Relaxed structures from a DFT study of a Si dangling bond (backed by three Si) near the interface of HfO2 on Si(001)

They can include metastable forms and reference structures, such as a clean host or a free molecule. Learned potentials proposed many of the starting structures, and made any amorphous part.

A reaction's end (H5Hf39O91Si104, net moment 1 μB), relaxed in r2SCAN:
239
Lattice="10.8885 0 0 0 10.8885 0 -0.3885 -0.5417 31.6355" pbc="T T T"
O 1.306 9.343 0.125
O 1.204 4.126 0.236
Si 7.634 8.372 0.373
Si 0.157 10.489 0.409
Si 5.345 10.693 0.423
Si 2.424 3.058 0.53
Si -0.005 5.159 0.653
Si 2.375 8.223 0.679
Si 7.449 3.126 0.841
Si 5.852 4.932 0.752
Si 1.253 1.306 1.683
Si 9.321 9.467 1.688
Si 6.515 1.288 1.892
Si 9.325 4.003 1.944
Si 3.978 4.088 1.929
Si 6.701 6.783 1.886
Si 3.919 9.489 1.879
Si 1.141 6.734 1.961
Si 8.02 -0.051 3.132
Si 2.558 0.007 3.184
Si 10.749 2.587 3.16
Si 5.284 8.108 3.221
Si 10.626 8.137 3.195
Si 5.208 2.644 3.303
Si 2.592 5.434 3.268
Si 8.06 5.464 3.294
Si 1.208 4.004 4.541
Si 1.159 9.508 4.521
Si 6.669 9.488 4.54
Si 9.366 1.287 4.55
Si 6.637 4.051 4.576
Si 3.919 6.791 4.627
Si 3.873 1.298 4.652
Si 9.391 6.793 4.664
Si 5.299 -0.057 5.928
Si 10.706 -0.05 5.932
Si 8.019 2.673 5.908
Si 10.769 5.389 5.932
Si 2.528 8.155 5.921
Si 2.535 2.683 5.971
Si 5.277 5.407 5.956
Si 7.996 8.148 5.957
Si 1.169 1.317 7.301
Si 6.653 1.317 7.293
Si 3.916 4.044 7.324
Si 9.38 4.038 7.272
Si 1.215 6.762 7.311
Si 6.643 6.78 7.302
Si 3.918 9.486 7.281
Si 9.361 9.491 7.324
Si 2.563 -0.034 8.623
Si 8.029 5.416 8.617
Si 5.265 8.121 8.648
Si 8.002 -0.034 8.679
Si 5.29 2.673 8.661
Si 10.719 2.69 8.653
Si 2.572 5.412 8.69
Si 10.723 8.116 8.664
Si 3.899 1.311 10.013
Si 9.372 1.342 10.024
Si 1.191 4.036 10.038
Si 6.673 4.071 9.981
Si 9.368 6.744 10.029
Si 3.947 6.766 10.048
Si 1.225 9.49 9.994
Si 6.612 9.482 10.025
Si -0.117 -0.016 11.338
Si 5.239 -0.042 11.38
Si 2.558 2.667 11.393
Si 8.03 2.742 11.351
Si 5.32 5.387 11.379
Si 10.738 5.403 11.407
Si 2.577 8.141 11.37
Si 7.96 8.079 11.358
Si 6.591 1.421 12.631
Si 9.369 9.485 12.587
Si 3.954 4.02 12.728
Si 1.263 6.757 12.733
Si 1.209 1.316 12.794
Si 9.383 4.052 12.797
Si 6.642 6.719 12.807
Si 3.898 9.479 12.793
Si 8.004 0.04 13.798
Si 10.706 8.139 13.947
Si 5.283 2.685 14.134
Si 2.669 5.402 14.095
Si 5.238 8.075 14.139
Si 2.559 -0.034 14.191
Si -0.106 2.72 14.169
Si 8.015 5.364 14.204
Si 6.7 9.591 15.146
Si 9.252 1.315 15.295
Si 9.493 6.76 15.406
Si 1.134 9.413 15.421
Si 1.335 4.087 15.525
Si 3.978 1.295 15.576
Si 6.612 4.013 15.604
Si 3.944 6.714 15.641
Si 8.141 8.342 16.415
Si 10.348 10.601 16.54
Si 2.003 7.617 16.65
Si 5.577 -0.022 16.745
Si 0.361 5.867 16.711
Si 7.698 2.284 16.78
Si 2.939 2.965 16.899
Si 5.17 5.197 17.101
O 9.2 9.488 17.203
O 6.656 1.098 17.345
O 7.02 7.646 17.333
O 4.062 4.013 17.606
O 10.615 0.43 18.013
H 8.399 2.833 17.97
O 5.035 9.881 17.975
H 2.186 8.059 18.053
O 0.002 5.424 18.232
O 2.392 2.343 18.323
O 5.766 5.754 18.537
Hf 5.994 8.001 19.006
Hf 9.245 10.233 19.286
Hf 1.006 1.399 19.444
O 7.726 8.993 19.412
O 1.691 10.301 19.546
O 3.927 7.89 19.582
Hf 3.694 9.997 19.692
O 10.595 2.847 19.793
O 8.101 0.901 19.88
O 4.335 1.065 19.933
O 8.597 6.162 19.853
O 5.978 3.017 20.023
Hf 10.135 4.868 19.961
Hf 3.943 3.171 20.161
O 10.126 8.755 20.305
Hf 6.837 4.965 20.419
O 2.497 4.569 20.485
O 8.513 3.784 20.635
O 5.496 9.741 20.634
O 6.528 7.136 20.738
O 10.502 0.386 20.774
Hf 6.258 0.908 20.751
O 2.095 1.977 21.073
O 4.83 5.069 21.052
Hf 3.358 6.626 21.128
Hf 8.392 7.852 21.151
Hf 9.225 2.021 21.362
Hf 0.875 9.596 21.468
O 0.366 5.288 21.55
O 1.539 7.658 21.58
O 2.967 10.08 21.636
O 7.629 9.915 21.892
O 7.315 1.962 22.167
O 4.064 2.891 22.232
Hf 1.684 3.817 22.272
O 4.437 7.674 22.334
O 9.164 6.367 22.42
O 6.918 4.944 22.49
O 5.259 0.489 22.648
O -0.211 2.844 22.556
Hf 3.207 0.887 22.73
Hf 5.711 9.125 22.739
O 3.058 5.444 22.938
O 10.214 8.752 22.862
Hf 0.187 6.783 22.994
Hf 5.033 4.535 23.206
O 7.43 7.972 23.239
O 1.088 -0.22 23.258
O 9.244 0.779 23.37
O 2.053 2.278 23.691
Hf 8.64 9.771 23.696
Hf 6.768 1.485 24.049
Hf 7.855 6.026 23.995
Hf 0.218 1.504 24.075
O 0.894 5.062 24.079
O 1.671 7.746 24.349
O 6.007 3.26 24.444
O 6.698 10.366 24.44
O 3.314 -0.241 24.492
O 5.752 6.003 24.508
O 9.97 6.677 24.847
O 4.986 8.602 24.758
Hf 2.643 6.012 24.949
O 3.697 4.264 25.095
O 8.587 4.435 25.199
Hf 1.668 9.6 25.254
O 5.141 1.33 25.575
O 0.226 2.883 25.552
O 8.04 1.534 25.702
O 8.884 9.629 25.698
O 0.737 0.428 25.791
Hf 10.547 4.843 25.773
O 7.687 7.054 25.834
Hf 4.78 10.279 25.903
Hf 5.718 7.275 26.079
Hf 4.445 3.007 26.374
O 3.712 6.836 26.498
O 1.44 5.714 26.576
Hf 9.441 7.797 26.567
O 0.366 8.739 26.73
Hf 7.845 3.244 26.752
O 3.05 9.488 26.787
O 6.022 4.195 26.923
O 6.258 9.208 27.055
Hf 8.02 -0.157 27.287
Hf 0.499 1.834 27.341
O 2.551 2.703 27.307
O 9.763 3.432 27.414
O 9.902 6.018 27.535
O 4.517 0.309 27.937
O 9.822 0.529 27.862
O 7.087 1.685 27.943
O 6.174 6.736 28.112
Hf 2.412 6.763 28.118
O 8.923 8.929 28.212
O 1.449 0.247 28.541
O 4.735 2.957 28.73
O 3.72 5.319 28.69
Hf -0.064 9.754 28.709
Hf 3.139 9.97 28.821
O 7.807 4.22 28.911
Hf 5.74 4.938 28.873
Hf 10.303 4.695 29.036
O 1.633 8.498 29.005
O 0.613 3.001 29.066
Hf 2.582 3.6 29.135
O 6.965 -0.437 29.194
O 1.308 5.415 29.209
O 4.33 8.377 29.157
Hf 6.339 8.494 29.191
Hf 5.679 1.182 29.287
H 7.802 3.539 29.607
O 7.48 7.362 30.468
O 10.203 10.306 30.527
O 4.43 -0.072 30.608
H 7.993 1.456 30.668
O 2.808 2.419 30.723
O 7.257 2.084 30.774
O 5.435 4.764 30.8
O 9.79 5.074 30.893
H 2.647 7.015 31.154
O 6.064 8.999 31.536

A reaction's end (H5Hf39O91Si104, net moment 1 μB), relaxed in r2SCAN:
239
Lattice="10.8885 0 0 0 10.8885 0 -0.3885 -0.5417 31.6355" pbc="T T T"
H 9.124 1.501 0.158
O 1.163 4.132 0.221
O 1.308 9.329 0.189
Si 7.624 8.402 0.361
Si 0.153 10.478 0.401
Si 5.334 10.7 0.413
Si 8.025 2.455 0.509
Si 2.384 3.07 0.504
Si 10.846 5.168 0.643
Si 2.378 8.201 0.698
Si 5.66 5.15 0.788
Si 1.214 1.323 1.665
Si 9.305 9.485 1.684
Si 6.535 1.288 1.849
Si 9.229 4.002 1.845
Si 3.909 4.108 1.924
Si 6.664 6.876 1.905
Si 3.904 9.506 1.874
Si 1.116 6.725 1.962
Si 10.692 2.631 3.116
Si 7.978 10.826 3.142
Si 2.532 0.026 3.162
Si 5.226 2.678 3.223
Si 8.001 5.456 3.223
Si 10.606 8.141 3.181
Si 2.541 5.431 3.291
Si 5.258 8.168 3.254
Si 9.34 1.303 4.518
Si 1.158 4 4.541
Si 6.61 4.067 4.545
Si 1.139 9.519 4.5
Si 3.885 1.325 4.59
Si 3.893 6.802 4.614
Si 9.352 6.772 4.612
Si 6.651 9.504 4.577
Si 5.275 -0.028 5.924
Si 10.685 -0.038 5.906
Si 2.523 2.683 5.935
Si 7.988 2.689 5.883
Si 5.256 5.411 5.938
Si 10.729 5.394 5.92
Si 7.981 8.133 5.944
Si 2.501 8.169 5.909
Si 1.159 1.321 7.274
Si 6.63 1.339 7.284
Si 3.889 4.05 7.301
Si 9.347 4.044 7.26
Si 1.184 6.771 7.293
Si 6.621 6.777 7.289
Si 3.894 9.5 7.265
Si 9.343 9.493 7.299
Si 2.539 -0.028 8.617
Si 10.704 2.695 8.631
Si 8 5.415 8.616
Si 5.244 8.132 8.632
Si 7.982 -0.031 8.66
Si 5.266 2.69 8.655
Si 2.545 5.417 8.672
Si 10.702 8.128 8.656
Si 3.879 1.318 10.002
Si 9.358 1.343 10.003
Si 1.171 4.04 10.023
Si 6.649 4.076 9.981
Si 3.926 6.772 10.029
Si 9.345 6.751 10.016
Si 1.205 9.495 9.986
Si 6.593 9.487 10.009
Si -0.136 -0.011 11.334
Si 8.015 2.742 11.341
Si 5.222 -0.04 11.372
Si 2.536 2.675 11.388
Si 5.297 5.396 11.376
Si 10.716 5.406 11.397
Si 2.558 8.146 11.362
Si 7.938 8.086 11.354
Si 6.58 1.42 12.623
Si 9.35 9.489 12.583
Si 3.931 4.028 12.724
Si 1.239 6.763 12.721
Si 1.191 1.321 12.79
Si 9.363 4.054 12.789
Si 6.62 6.726 12.804
Si 3.881 9.481 12.784
Si 7.988 0.04 13.809
Si 10.688 8.142 13.954
Si 5.271 2.691 14.13
Si 2.645 5.41 14.097
Si 5.219 8.082 14.142
Si 2.544 -0.033 14.188
Si -0.126 2.724 14.168
Si 7.997 5.366 14.203
Si 6.687 9.587 15.153
Si 9.242 1.316 15.302
Si 9.475 6.758 15.412
Si 1.123 9.413 15.424
Si 1.315 4.086 15.521
Si 3.967 1.296 15.564
Si 6.598 4.017 15.605
Si 3.926 6.72 15.641
Si 8.123 8.337 16.432
Si 10.337 10.599 16.555
Si 0.344 5.861 16.724
Si 1.987 7.617 16.662
Si 5.56 -0.022 16.75
Si 7.685 2.287 16.79
Si 2.921 2.957 16.892
Si 5.15 5.199 17.107
O 9.189 9.482 17.199
O 6.64 1.101 17.334
O 6.991 7.641 17.33
O 4.038 4.014 17.572
O 10.606 0.422 18.019
H 8.384 2.834 17.979
O 5.015 9.88 17.965
H 2.169 8.055 18.065
O -0.004 5.414 18.239
O 2.364 2.314 18.29
O 5.742 5.749 18.537
Hf 5.985 7.991 19.032
Hf 9.246 10.223 19.302
O 7.73 8.977 19.405
Hf 1.012 1.394 19.463
O 1.688 10.291 19.542
O 3.92 7.879 19.583
Hf 3.691 9.991 19.704
O 10.593 2.838 19.79
O 8.591 6.144 19.848
O 8.103 0.893 19.876
O 4.351 1.053 19.929
O 5.991 3.01 20.023
Hf 10.131 4.857 19.981
Hf 3.965 3.157 20.222
O 10.127 8.739 20.309
Hf 6.843 4.945 20.443
O 2.508 4.553 20.497
O 5.502 9.714 20.622
O 8.52 3.772 20.662
O 6.529 7.116 20.742
O 10.504 0.374 20.775
Hf 6.266 0.871 20.764
O 2.111 1.97 21.076
O 4.838 5.05 21.074
Hf 3.363 6.613 21.147
Hf 8.391 7.844 21.161
Hf 9.227 2.001 21.38
Hf 0.879 9.583 21.477
O 0.373 5.284 21.553
O 1.547 7.647 21.582
O 2.971 10.067 21.635
O 7.634 9.907 21.88
O 7.313 1.937 22.175
O 4.092 2.862 22.262
Hf 1.681 3.813 22.289
O 4.44 7.669 22.341
O 9.169 6.361 22.413
O 6.927 4.931 22.501
O 5.256 0.451 22.646
O -0.206 2.838 22.554
Hf 3.203 0.861 22.759
Hf 5.714 9.117 22.768
O 3.066 5.427 22.949
O 10.227 8.748 22.865
Hf 0.193 6.778 23.004
O 1.106 -0.215 23.245
Hf 5.046 4.524 23.242
O 7.442 7.97 23.235
O 9.271 0.762 23.344
O 2.055 2.274 23.694
Hf 8.647 9.77 23.702
Hf 7.865 6.02 24.003
Hf 0.221 1.495 24.084
Hf 6.759 1.48 24.064
O 0.895 5.049 24.079
O 1.678 7.732 24.347
O 6.72 10.358 24.439
O 3.314 -0.26 24.501
O 6.048 3.272 24.469
O 5.759 6.01 24.505
O 9.971 6.671 24.844
O 4.996 8.607 24.769
Hf 2.647 5.995 24.965
O 3.718 4.256 25.117
O 8.596 4.436 25.191
Hf 1.672 9.58 25.268
O 5.12 1.328 25.54
O 0.229 2.876 25.551
O 8.064 1.541 25.67
O 8.901 9.623 25.695
O 0.736 0.412 25.787
Hf 10.549 4.835 25.78
O 7.688 7.047 25.834
Hf 4.77 10.284 25.941
Hf 5.717 7.269 26.091
Hf 4.451 2.987 26.413
O 3.71 6.84 26.495
O 1.438 5.713 26.578
Hf 9.437 7.788 26.571
Hf 7.838 3.244 26.741
O 0.377 8.707 26.73
O 3.042 9.478 26.79
O 6.025 4.204 26.931
O 6.26 9.189 27.051
Hf 8.026 -0.159 27.293
Hf 0.495 1.832 27.346
O 2.537 2.711 27.297
O 9.758 3.436 27.404
O 9.893 6.009 27.535
O 4.511 0.319 27.929
O 9.824 0.529 27.852
O 7.062 1.669 27.877
O 6.174 6.717 28.12
Hf 2.417 6.783 28.126
O 8.928 8.924 28.203
O 1.455 0.257 28.529
O 4.715 2.973 28.708
O 3.721 5.332 28.686
Hf -0.041 9.743 28.681
Hf 3.165 10.014 28.837
O 7.8 4.181 28.936
Hf 5.747 4.921 28.898
Hf 10.29 4.691 29.039
O 1.646 8.51 29.02
O 0.607 3.007 29.061
Hf 2.581 3.615 29.118
O 4.327 8.381 29.141
O 6.962 -0.446 29.179
O 1.301 5.423 29.2
Hf 6.33 8.495 29.178
Hf 5.763 1.229 29.347
H 7.728 3.481 29.624
O 7.476 7.367 30.471
O 10.251 10.228 30.501
O 4.41 -0.073 30.606
O 6.859 2.257 30.73
O 2.788 2.434 30.717
O 5.346 4.866 30.834
O 9.79 5.135 30.888
H 2.645 7 31.167
O 6.049 9.007 31.527

A reaction's end (H5Hf39O91Si104, net moment 1 μB), relaxed in HSE06:
239
Lattice="10.8885 0 0 0 10.8885 0 -0.3885 -0.5417 31.6355" pbc="T T T"
O 1.306 9.343 0.155
O 1.191 4.114 0.269
Si 7.625 8.379 0.39
Si 0.159 10.49 0.42
Si 5.342 10.695 0.441
Si 2.419 3.059 0.551
Si -0.008 5.16 0.667
Si 2.37 8.226 0.713
Si 5.844 4.938 0.77
Si 7.439 3.131 0.872
Si 1.248 1.307 1.702
Si 9.317 9.473 1.7
Si 6.507 1.288 1.918
Si 3.972 4.09 1.949
Si 6.695 6.788 1.904
Si 3.914 9.496 1.903
Si 9.32 4.012 1.964
Si 1.134 6.733 1.983
Si 8.015 -0.051 3.148
Si 2.551 0.011 3.204
Si 10.744 2.589 3.174
Si 5.278 8.111 3.239
Si 10.616 8.139 3.208
Si 5.198 2.645 3.321
Si 2.587 5.434 3.287
Si 8.051 5.468 3.309
Si 1.151 9.508 4.532
Si 9.36 1.289 4.561
Si 1.202 4.003 4.555
Si 6.63 4.053 4.587
Si 3.913 6.793 4.641
Si 6.665 9.489 4.554
Si 3.865 1.3 4.67
Si 9.383 6.796 4.677
Si 5.294 -0.057 5.935
Si 10.699 -0.051 5.938
Si 8.011 2.674 5.914
Si 10.762 5.389 5.938
Si 2.519 8.156 5.928
Si 2.526 2.685 5.983
Si 5.271 5.407 5.964
Si 7.988 8.149 5.967
Si 1.161 1.315 7.306
Si 6.647 1.317 7.297
Si 3.909 4.045 7.33
Si 9.373 4.037 7.274
Si 1.208 6.761 7.316
Si 6.635 6.778 7.307
Si 3.912 9.485 7.284
Si 9.354 9.491 7.33
Si 2.556 -0.036 8.621
Si 8.022 5.414 8.615
Si 5.256 8.121 8.647
Si 7.994 -0.034 8.678
Si 5.284 2.672 8.66
Si 10.71 2.688 8.652
Si 2.564 5.412 8.69
Si 10.716 8.115 8.663
Si 3.892 1.308 10.006
Si 9.364 1.341 10.02
Si 1.183 4.034 10.032
Si 6.667 4.07 9.975
Si 9.362 6.742 10.023
Si 3.94 6.766 10.044
Si 1.218 9.488 9.989
Si 6.604 9.481 10.019
Si -0.125 -0.019 11.327
Si 8.024 2.741 11.341
Si 7.951 8.076 11.343
Si 5.231 -0.045 11.371
Si 2.549 2.663 11.379
Si 5.313 5.385 11.368
Si 10.731 5.401 11.397
Si 2.569 8.14 11.361
Si 6.584 1.419 12.616
Si 9.36 9.48 12.57
Si 3.945 4.014 12.708
Si 1.256 6.754 12.719
Si 1.202 1.312 12.779
Si 9.377 4.05 12.785
Si 6.635 6.717 12.791
Si 3.89 9.477 12.781
Si 7.996 0.034 13.777
Si 10.698 8.136 13.927
Si 5.275 2.683 14.113
Si 2.662 5.395 14.072
Si 5.231 8.071 14.119
Si 2.55 -0.037 14.174
Si -0.111 2.716 14.151
Si 8.008 5.364 14.184
Si 6.691 9.588 15.128
Si 9.249 1.307 15.271
Si 9.485 6.762 15.385
Si 1.123 9.407 15.399
Si 1.328 4.085 15.502
Si 3.972 1.294 15.552
Si 6.602 4.014 15.577
Si 3.937 6.703 15.611
Si 8.136 8.346 16.397
Si 10.339 10.595 16.528
Si 1.996 7.605 16.616
Si 5.568 -0.021 16.726
Si 7.689 2.281 16.74
Si 0.35 5.861 16.687
Si 2.936 2.965 16.877
Si 5.163 5.194 17.081
O 9.191 9.489 17.191
O 6.649 1.101 17.306
O 7.017 7.66 17.322
O 4.056 4.012 17.577
H 8.389 2.824 17.932
O 10.614 0.417 18.002
H 2.197 8.041 18.017
O 5.031 9.897 17.968
O -0.017 5.421 18.205
O 2.382 2.338 18.293
O 5.758 5.754 18.514
Hf 5.997 8.002 18.995
Hf 9.242 10.232 19.279
Hf 1.009 1.399 19.428
O 7.73 8.985 19.413
O 1.698 10.31 19.542
O 3.931 7.905 19.578
Hf 3.704 10.008 19.695
O 10.597 2.845 19.787
O 8.099 0.893 19.887
O 4.336 1.077 19.946
Hf 10.139 4.865 19.945
O 8.602 6.157 19.865
O 5.974 3.02 20.045
Hf 3.942 3.182 20.173
O 10.121 8.764 20.31
Hf 6.841 4.966 20.427
O 2.502 4.585 20.488
O 8.518 3.783 20.624
O 5.502 9.757 20.635
O 6.53 7.128 20.72
O 10.507 0.39 20.758
Hf 6.257 0.921 20.761
O 2.098 1.995 21.056
O 4.833 5.075 21.054
Hf 3.363 6.638 21.128
Hf 8.387 7.851 21.149
Hf 9.232 2.022 21.353
O 0.36 5.29 21.544
Hf 0.874 9.601 21.463
O 1.538 7.664 21.578
O 2.962 10.091 21.63
O 7.633 9.902 21.897
O 7.33 1.954 22.18
O 4.049 2.908 22.233
Hf 1.683 3.825 22.268
O 4.444 7.684 22.33
O 9.166 6.379 22.43
O 6.919 4.945 22.496
O -0.208 2.843 22.55
O 5.257 0.502 22.651
Hf 3.202 0.893 22.724
Hf 5.717 9.133 22.743
O 3.058 5.462 22.936
O 10.225 8.759 22.866
Hf 0.188 6.789 22.991
Hf 5.027 4.55 23.206
O 7.43 7.97 23.238
O 1.101 -0.209 23.254
O 9.263 0.769 23.372
O 2.051 2.284 23.68
Hf 8.642 9.771 23.695
Hf 7.861 6.027 24.003
Hf 0.221 1.51 24.072
Hf 6.758 1.488 24.059
O 0.897 5.072 24.081
O 5.961 3.25 24.444
O 1.668 7.754 24.351
O 6.704 10.37 24.427
O 3.326 -0.235 24.492
O 5.77 6.001 24.516
O 5.002 8.603 24.766
Hf 2.638 6.023 24.949
O 9.973 6.672 24.852
O 3.698 4.287 25.088
O 8.591 4.434 25.22
Hf 1.675 9.611 25.248
O 5.158 1.322 25.605
O 0.227 2.884 25.554
O 8.031 1.54 25.709
O 8.877 9.624 25.7
O 0.753 0.439 25.785
Hf 10.554 4.846 25.779
O 7.698 7.055 25.84
Hf 4.783 10.274 25.909
Hf 5.731 7.273 26.086
Hf 4.462 3.022 26.352
O 3.718 6.842 26.494
O 1.45 5.722 26.581
Hf 9.456 7.799 26.565
O 0.366 8.76 26.722
Hf 7.869 3.236 26.779
O 3.053 9.5 26.785
O 6.042 4.174 26.939
O 6.258 9.195 27.064
Hf 8.038 -0.167 27.3
Hf 0.522 1.836 27.338
O 2.577 2.702 27.305
O 9.789 3.446 27.425
O 9.924 6.024 27.543
O 9.842 0.531 27.859
O 4.538 0.285 27.955
O 7.125 1.671 27.972
O 6.176 6.723 28.122
Hf 2.44 6.76 28.122
O 8.946 8.935 28.209
O 1.463 0.246 28.543
O 4.754 2.941 28.748
O 3.743 5.3 28.674
Hf -0.05 9.758 28.708
Hf 3.143 9.966 28.819
O 7.815 4.202 28.926
Hf 5.753 4.919 28.89
Hf 10.341 4.703 29.043
O 1.639 8.495 28.994
O 0.641 3.006 29.058
Hf 2.609 3.589 29.139
O 6.973 -0.459 29.198
O 1.345 5.409 29.219
O 4.316 8.358 29.153
Hf 6.323 8.483 29.198
Hf 5.701 1.164 29.294
H 7.819 3.526 29.621
O 7.462 7.368 30.487
O 10.225 10.302 30.535
O 4.442 -0.079 30.62
H 7.99 1.463 30.713
O 2.802 2.429 30.747
O 7.249 2.079 30.811
O 5.428 4.755 30.816
O 9.814 5.071 30.897
H 2.643 7.02 31.19
O 6.056 8.999 31.562

A reaction's end (H5Hf39O91Si104, net moment 1 μB), relaxed in HSE06:
239
Lattice="10.8885 0 0 0 10.8885 0 -0.3885 -0.5417 31.6355" pbc="T T T"
H 9.126 1.483 0.223
O 1.297 9.335 0.221
O 1.153 4.124 0.252
Si 7.612 8.406 0.377
Si 0.147 10.489 0.412
Si 5.325 10.697 0.431
Si 8.022 2.447 0.539
Si 2.38 3.074 0.524
Si 10.843 5.168 0.656
Si 2.364 8.208 0.73
Si 5.667 5.136 0.801
Si 1.207 1.329 1.683
Si 9.295 9.493 1.692
Si 6.521 1.288 1.868
Si 9.219 4.008 1.858
Si 3.903 4.113 1.942
Si 6.653 6.877 1.918
Si 3.892 9.511 1.896
Si 1.103 6.725 1.982
Si 10.683 2.635 3.126
Si 2.521 0.032 3.179
Si 5.213 2.679 3.238
Si 7.99 5.46 3.234
Si 10.59 8.145 3.19
Si 7.968 10.828 3.153
Si 2.533 5.435 3.305
Si 5.248 8.168 3.267
Si 9.331 1.306 4.524
Si 1.15 4.002 4.549
Si 1.127 9.52 4.506
Si 3.875 1.328 4.603
Si 6.6 4.068 4.552
Si 3.884 6.804 4.625
Si 9.341 6.774 4.621
Si 6.643 9.504 4.585
Si 5.267 -0.029 5.929
Si 10.675 -0.037 5.909
Si 2.512 2.685 5.943
Si 7.979 2.69 5.886
Si 5.247 5.411 5.943
Si 10.721 5.396 5.923
Si 2.489 8.171 5.913
Si 7.971 8.134 5.951
Si 1.148 1.321 7.276
Si 6.622 1.34 7.284
Si 9.338 4.045 7.259
Si 3.88 4.051 7.303
Si 1.175 6.772 7.294
Si 6.61 6.777 7.292
Si 3.884 9.501 7.266
Si 9.333 9.495 7.301
Si 2.529 -0.028 8.613
Si 10.693 2.695 8.628
Si 7.991 5.415 8.612
Si 5.233 8.132 8.629
Si 7.971 -0.03 8.657
Si 5.257 2.689 8.652
Si 2.534 5.418 8.67
Si 10.692 8.128 8.653
Si 3.87 1.317 9.995
Si 9.348 1.343 9.997
Si 1.16 4.039 10.016
Si 6.64 4.075 9.974
Si 9.336 6.75 10.009
Si 3.916 6.772 10.023
Si 1.195 9.495 9.98
Si 6.583 9.487 10.002
Si 10.742 -0.012 11.324
Si 8.006 2.742 11.331
Si 7.927 8.085 11.341
Si 5.212 -0.041 11.363
Si 2.525 2.672 11.374
Si 5.288 5.395 11.365
Si 10.706 5.405 11.387
Si 2.548 8.146 11.352
Si 6.572 1.419 12.609
Si 9.338 9.486 12.568
Si 3.92 4.024 12.704
Si 1.229 6.762 12.707
Si 1.181 1.319 12.776
Si 9.354 4.053 12.777
Si 6.612 6.726 12.789
Si 3.871 9.48 12.772
Si 7.977 0.037 13.791
Si 10.677 8.14 13.936
Si 5.261 2.69 14.108
Si 2.634 5.406 14.074
Si 5.21 8.079 14.123
Si 2.533 -0.035 14.172
Si -0.135 2.722 14.151
Si 7.987 5.368 14.185
Si 6.675 9.585 15.137
Si 9.236 1.31 15.281
Si 9.464 6.761 15.394
Si 1.11 9.409 15.403
Si 3.958 1.297 15.539
Si 1.305 4.086 15.497
Si 6.585 4.019 15.579
Si 3.916 6.711 15.61
Si 8.115 8.343 16.416
Si 10.327 10.595 16.543
Si 1.98 7.607 16.627
Si 5.548 -0.019 16.73
Si 0.332 5.857 16.701
Si 7.673 2.287 16.751
Si 2.912 2.957 16.864
Si 5.139 5.198 17.084
O 9.179 9.484 17.187
O 6.63 1.107 17.294
O 6.986 7.659 17.321
O 4.027 4.014 17.533
H 8.371 2.829 17.942
O 10.605 0.409 18.008
H 2.189 8.041 18.026
O 5.006 9.9 17.956
O 2.347 2.306 18.25
O -0.023 5.411 18.212
O 5.728 5.751 18.511
Hf 5.987 7.993 19.025
Hf 9.245 10.222 19.298
Hf 1.017 1.396 19.448
O 7.736 8.968 19.407
O 1.697 10.3 19.539
O 3.925 7.895 19.581
Hf 3.701 10.004 19.708
O 10.596 2.836 19.786
O 8.103 0.886 19.884
O 4.355 1.066 19.943
O 8.598 6.137 19.862
O 5.993 3.012 20.049
Hf 10.137 4.852 19.968
Hf 3.969 3.168 20.243
O 10.124 8.749 20.316
O 2.517 4.569 20.503
Hf 6.851 4.945 20.457
O 5.51 9.728 20.621
O 8.53 3.77 20.656
O 6.533 7.107 20.726
O 10.511 0.378 20.759
Hf 6.268 0.882 20.775
O 2.117 1.99 21.06
O 4.844 5.057 21.08
Hf 3.37 6.626 21.149
Hf 8.389 7.843 21.16
Hf 9.236 2 21.376
O 0.37 5.286 21.548
Hf 0.879 9.589 21.473
O 1.549 7.654 21.581
O 2.968 10.078 21.631
O 7.638 9.896 21.887
O 7.33 1.927 22.19
O 4.08 2.879 22.269
Hf 1.681 3.824 22.288
O 4.451 7.679 22.339
O 9.174 6.373 22.425
O 6.932 4.931 22.51
O -0.2 2.839 22.55
O 5.255 0.462 22.65
Hf 3.198 0.865 22.757
Hf 5.721 9.126 22.776
O 3.067 5.446 22.95
O 10.241 8.756 22.87
Hf 0.196 6.785 23.003
O 1.122 -0.202 23.242
Hf 5.042 4.543 23.245
O 7.446 7.969 23.235
O 9.296 0.753 23.342
O 2.055 2.282 23.685
Hf 8.651 9.771 23.701
Hf 7.876 6.022 24.014
Hf 0.227 1.503 24.082
Hf 6.749 1.484 24.077
O 0.901 5.061 24.081
O 1.676 7.742 24.349
O 6.729 10.363 24.426
O 3.328 -0.253 24.503
O 6 3.262 24.47
O 5.781 6.01 24.514
O 9.977 6.668 24.85
O 5.014 8.61 24.778
Hf 2.643 6.01 24.968
O 3.721 4.282 25.114
O 8.603 4.436 25.214
Hf 1.68 9.593 25.265
O 5.138 1.32 25.578
O 0.232 2.88 25.555
O 8.058 1.55 25.673
O 8.895 9.618 25.698
O 0.752 0.426 25.781
Hf 10.56 4.84 25.788
O 7.702 7.05 25.841
Hf 4.772 10.277 25.953
Hf 5.734 7.268 26.099
Hf 4.471 3.007 26.394
O 3.72 6.85 26.492
O 1.452 5.725 26.586
Hf 9.455 7.791 26.571
O 0.378 8.733 26.723
Hf 7.868 3.235 26.771
O 3.044 9.491 26.792
O 6.053 4.186 26.945
O 6.26 9.173 27.062
Hf 8.048 -0.173 27.309
Hf 0.521 1.836 27.345
O 2.564 2.71 27.297
O 9.789 3.452 27.418
O 9.917 6.017 27.545
O 9.846 0.531 27.848
O 7.104 1.652 27.904
O 4.537 0.286 27.953
O 6.18 6.705 28.132
Hf 2.456 6.783 28.137
O 8.956 8.931 28.202
O 1.471 0.257 28.532
O 4.739 2.956 28.717
O 3.75 5.31 28.668
Hf -0.027 9.749 28.685
Hf 3.168 10.009 28.843
Hf 5.764 4.902 28.915
O 7.81 4.159 28.95
Hf 10.336 4.702 29.047
O 1.65 8.508 29.012
O 0.64 3.013 29.056
Hf 2.612 3.604 29.124
O 4.304 8.35 29.132
O 6.971 -0.473 29.182
O 1.344 5.419 29.212
Hf 6.309 8.482 29.187
Hf 5.789 1.21 29.354
H 7.75 3.461 29.634
O 7.457 7.373 30.489
O 10.269 10.237 30.509
O 4.413 -0.09 30.616
O 6.878 2.227 30.748
O 2.785 2.444 30.742
O 5.339 4.851 30.847
O 9.814 5.132 30.891
H 2.631 7.009 31.201
O 6.032 9.001 31.55
